transition-state theory on optB88-vdW//r²SCAN+rVV10 predicts that the reaction O-H* + HfCp2Me2 → O-Hf(C5H5)2Me* + CH4 (HfCp2Me2 = bis(cyclopentadienyl)dimethylhafnium) at a full inhibitor layer of bis(dimethylamino)dimethylsilane (bound by SiMe2(NMe2)2 + H* → SiC4H12N* + C2H7N; 2.1 per nm²) on amorphous SiO2 with 4.1×10¹⁴ OH/cm² (1.45 nm² supercell, gas pressure 10 Pa) (remark: not checked against measurements; one patch of a glass that a learned potential made; the slab has a lower form; with estimated vibrations) has a log10 of the net rate per site in s⁻¹, ignoring competing reactions (150 °C) of -9.0, a log10 of the net rate per site in s⁻¹, ignoring competing reactions (250 °C) of -7.8 and a log10 of the net rate per site in s⁻¹, ignoring competing reactions (350 °C) of -6.9. transition-state theory on ωB97M-V//r²SCAN+rVV10 gives the reaction [C5H9O2]* + HfCl4 → Cl* + [C5H9O2]HfCl3 at a full inhibitor layer of pivalic acid (bound by tBuCOOH + NH2* → C5H9O2* + NH3; 3.4 per nm²), less one molecule per cell, on a-Si3N4 surface bearing 4.3 NH2 groups and 4.3 NH groups per nm² (1.16 nm² supercell, gas pressure 10 Pa) (remark: not checked against measurements; an unconfirmed saddle; its edge-sharing tetrahedra may be unusually reactive; one patch of a glass that a learned potential made; the slab has a lower form; with estimated vibrations) a log10 of the net rate per site in s⁻¹, ignoring competing reactions (150 °C) of -10.5, a log10 of the net rate per site in s⁻¹, ignoring competing reactions (250 °C) of -6.0 and a log10 of the net rate per site in s⁻¹, ignoring competing reactions (350 °C) of -3.9.